DFT results

Ra2NbVO6 (I4/mmm); r²SCAN+U; nearest neighbours (Nb–O) 2.01 Å; nearest neighbours (V–O) 2.04 Å; nearest neighbours (Ra–O) 2.88 Å
MnAuSe4 (P2/m); DFT (r2SCAN); states at Fermi level with spin-orbit coupling 0.23 per eV per atom